We ran Hartree-Fock on Ag2CdSnBr6 (R3, #146) and found that its calculated smallest direct gap is 9.161 eV. When ordered Ge1.5Si1.5C (Pmm2, #25) (under an applied pressure of 3 GPa) is calculated with GFN1-xTB (tight binding), the calculated smallest direct gap is 0.329 eV.